Computed values

## monoclinic HfO₂ [P2₁/c, monoclinic], yttrium dopant on a hafnium site paired with a carbon dopant on an oxygen site, charge +3, on the O site with 3 Hf at 2.04 to 2.14 Å, atom: C with 2 O at 1.29 to 1.30 Å, 1 Hf at 2.27 Å and 1 Y at 2.70 Å, part of the defect
r2SCAN results
ground-state Bader charge of C: 1.08 e